Sn4AgAu2 [No. 166] by PET-MAD-S 1.6 (machine-learned potential) -> volume 24 Å³/atom
C4H20Cl6Ir2O6 [No. 2], -1.6% (001) biaxial strain by r²SCAN+D3(BJ)-ATM -> strain energy 0.528 meV atom⁻¹, mean in-plane normal stress in the tension-positive convention -0.485 GPa
Nb5Ta2 [No. 12] by SevenNet-0 (machine-learned potential) -> bulk modulus 179 GPa
Ga2ZnAg2S5 [No. 8], -1% (001) biaxial strain by WC -> direction-averaged hole mass mh (harmonic mean) 0.758 m_e
TiSc4AsTe2 [No. 10] by PBEsol+SOC (remark: not the ground state) -> magnetic moment 0.4 μ_B/atom
ZnMn [No. 123] by r²SCAN+SOC -> electronic density of states near the Fermi level (within about 0.2 eV) 0.462 states/eV per atom, maximum spin magnetic moment on a single atom 3.792 Bohr magnetons, largest orbital moment magnitude on any atom 0.001 Bohr magnetons; vs expt.: Mn0.50Zn0.50 (alloy, β1, CsCl type, Pm-3m): ordered moment 3.4 μB (for Mn, canted, total Mn moment, neutron diffraction)
SiO2 [C2/m] by r2SCAN -> enthalpy of formation -3.0 eV atom⁻¹; vs expt.: SiO2 (alpha quartz, P3121): formation enthalpy -910.94 kJ/mol
GaRhZr [No. 187] by HSE06 (remark: without LO-TO splitting) -> highest Γ-point phonon frequency 248 cm^-1
TlFeO3 [No. 148], +2.25% [1-100]/[11-20] shear strain by r2SCAN -> maximum spin magnetic moment on a single atom 2.417 Bohr magnetons, strain energy 1.108 meV atom⁻¹, shearing stress 1.062 GPa
ZnFe2Sc2 [No. 71] by PET-OMat-S (machine-learned potential) -> volume 16 Å³/atom
RhTa [No. 11] by HSE06 -> lowest optical phonon frequency at Γ (imaginary shown as negative) 84.37 cm^-1
Sn5MgO6 [No. 99], +1% (001) biaxial strain by rev-vdW-DF2 -> volume 18 Å³/atom